We ran r²SCAN on HSE06 geometries on an interstitial O atom paired with a Hf substitutional on Si in β-Si₃N₄ (space group P6₃/m) (charge -1, spin 1/2, about C1 symmetry, nucleus: Si with 4 N at 1.70 to 1.74 Å, 2.98 Å from the atom with the most spin) (remark: this charge is never the stable one; the isotropic part lacks core polarization) and found that its isotropic HFCC of ²⁹Si is 17.6 MHz and its axial spin-dipolar term b of the ²⁹Si A-tensor (A∥ = a_iso + 2b) is -0.95 MHz. We ran r²SCAN on diffusion of the pair of substitutional S and a vacancy on Si sites along the coincidence interface of tetragonal MoSi2(110) with Ti-terminated TiN(111) (lattices matched 4:9 by surface cells, in-plane rotation 0.1°, TiN lattice strained to fit by 0.9% and 0.6%) (remark: this method missed its lab check; an idealized interface) and found that its migration barrier along [1̄11] is 3.09 eV, its in-plane diffusion barrier ⊥ [1̄11] is 3.09 eV, its lowest activation energy for migration along the boundary minus that in the bulk is 1.94 eV and its migration barrier in the easiest direction minus the bulk's, plus the segregation energy is 0.00 eV. When a Ga atom (bonded to 5 O at 1.88 to 2.05 Å) in amorphous 2:1:2 indium-gallium-zinc oxide (defect-free quenched configuration #6) is calculated with HSE06 on r²SCAN geometries (remark: such values missed their lab check; a learned potential made the glass), the ⁷¹Ga C_Q is -13.7 MHz. When a vanadium substitutional on Si paired with a Cl substitutional on C in 4H-SiC (4H polytype, charge +3, spin 1/2, on the quasi-cubic site of C and the quasi-cubic site of Si, about Cs symmetry, nucleus: Si with 4 C at 1.87 to 1.90 Å, 3.21 Å from the atom with the most spin, mean of 2 alike) is calculated with PBEsol on HSE06 geometries, the spin density integrated over the atom's Voronoi cell is 0.004 electrons. We ran PBEsol on HSE06 geometries on an Al substitutional on Zr paired with an Al substitutional on Zr in baddeleyite (ZrO₂) (charge -1, spin 1/2, about C1 symmetry, nucleus: O with 1 Al at 1.96 Å and 2 Zr at 2.02 to 2.04 Å, 2.54 Å from the atom with the most spin) (remark: this charge is never the stable one) and found that its isotropic hyperfine parameter a for ¹⁷O is -4.45 MHz, its A_dip(¹⁷O) (A∥ = A_iso + 2A_dip) is -7.91 MHz, its quadrupolar coupling constant χ of oxygen-17 is -0.57 MHz and its spin density integrated over the atom's Voronoi cell is 0.049 electrons. We ran rev-vdW-DF2//r²SCAN+rVV10 on the reaction AsH3(g) → AsH2* + H* (dissociative adsorption) at two atoms of one trimer (bare As and bare As) on clean (111)B surface of InAs with 2×2 reconstruction (surface supercell of 1.92 nm²) (remark: not checked against measurements; other bonds change too) and found that its energy of the product relative to the separated reactants is 1.07 eV. When Al substituting for Ni at the (111) twin boundary in MnP-type NiSi (2.63 solute atoms per nm²) is calculated with r²SCAN (remark: the solute changed the boundary's structure), the minimum Al–Ni separation is 2.40 angstrom, the minimum Al–Si separation is 2.50 angstrom and the expansion normal to the boundary relative to the clean boundary is 0.16 angstrom. When Si-Si scission by HF₂⁻(aq) (Si model cluster: Si(SiH₃)(OH)₂-SiH₃) (6 additional explicit water molecules, 1 M etchant, associative mechanism) is calculated with ωB97M-V/C-PCM//B3LYP-D4 (remark: this method missed its lab check; the change with temperature is unreliable), the log10(k_Eyring/s⁻¹) per bond at 80 °C with 1 mol/L etchant is 3.1. When an O atom (bonded to 2 In and 2 Zn; 2.57 Å from the defect) at interstitial H (charge +1; as a hydroxyl; nearest metals In at 2.4 Å, Zn at 2.5 Å, In at 2.6 Å, In at 2.7 Å and In at 3.0 Å) in amorphous In-Ga-Zn oxide (In:Ga:Zn = 5:1:6) is calculated with LAK on r²SCAN geometries (remark: such values missed their lab check; a learned potential made the glass), the ¹⁷O quadrupole coupling constant (C_Q) is -3.02 MHz. We ran r²SCAN+rVV10 on a 6-atom Mn cluster on bare NiAl(110) (lowest flat-lying form) and found that its shortest Mn-Mn distance in the cluster is 2.59 angstrom, its distance to the nearest surface Ni atom is 2.35 angstrom, its Bader charge transfer from the cluster to the support (positive when the cluster loses electrons) is 1.37 e, its Hirshfeld net spin population N↑ − N↓ of the cluster is 8.8 μ_B and its metal–support adhesion energy of the whole cluster, with the free cluster held in its adsorbed shape (positive if bound) is 12.80 eV. When an O atom (bonded to 1 Ga and 3 Zn; 3.38 Å from the defect) at an O vacancy holding one H (charge +1; as H on metal; the missing O was bonded to 1 Ga and 2 Zn; nearest metals Ga at 1.8 Å, Zn at 1.9 Å, Zn at 2.6 Å, Zn at 3.4 Å and Ga at 3.4 Å) in amorphous oxide of Ga and Zn in the atomic ratio 1:2 is calculated with r²SCAN (remark: not checked against measurements; a learned potential made the glass; without the cell's charged background, about 0.2 eV higher per unit of positive charge; with the core hole its sign may differ), the O 1s binding energy shift without final-state effects, relative to the O average in the defect-free film is -0.32 eV and the O 1s binding energy shift in the initial-state approximation, relative to the same atom without the defect is 0.03 eV. When a surface Zn atom (bonded to O and 2 F, and to O of the adsorbate; 0.9 Å below the adsorbate-free surface's top heavy atom; one of 2 alike) beside reacted acetylacetone (enol) (split into C5H7O2 (on Zn) and H (on O)) on wurtzite ZnO(101̄0) face after fluorination to 11.9 F atoms per nm² (adsorption density 0.75 nm⁻²) is calculated with HSE06 ΔSCF on r²SCAN+rVV10 geometries (remark: its lab check passed, but had no case like this; the surface is metastable, as it has a lower form; its calibration, in a metal, may not carry over; other products may be lower), the BE(Zn 2p3/2) relative to E_vac of the surface prior to adsorption (single-line experimental calibration) is 1028.08 eV.